First-principles data

hexagonal AmCO5Rb [P63/mmc], neutral O vacancy (V(O)) (4-fold site), 48-atom simulation cell
functional: hybrid DFT (HSE06)
remark: doubtful
mean density of states in a window of roughly ±0.4 eV centred on E_F: 0.008 states/eV per atom